pristine TiN(100) compared to amorphous Si$_{3}$N$_{4}$ bearing NH$_{2}$ (4.3 nm⁻²) and NH (4.3 nm⁻²), initial uptake of TiCl4 after the inhibitor acetic acid (100 Pa; a full layer wherever it stays), precursor at 10 Pa by transition-state theory on r2SCAN+rVV10 (no better than guessing on published processes) (remark: this method missed its lab check on sticking probabilities; first steps on ideal surfaces, not a film's selectivity; one patch of a glass that a learned potential made; the limits are for a further step that takes 1 s or no time; the slab has a lower form; this approach missed its lab check on selectivity; uptake on TiN(100) is rough) -> lower limit of log10 of the uptake rate on TiN(100) over that on Si3N4 (150 °C) -7.1, lower limit of log10 of the uptake rate on TiN(100) over that on Si3N4 (250 °C) -8.3, lower limit of log10 of the uptake rate on TiN(100) over that on Si3N4 (350 °C) -9.2, upper limit of log10 of the uptake rate on TiN(100) over that on Si3N4 (150 °C) 3.9, upper limit of log10 of the uptake rate on TiN(100) over that on Si3N4 (250 °C) 3.0, upper limit of log10 of the uptake rate on TiN(100) over that on Si3N4 (350 °C) 2.5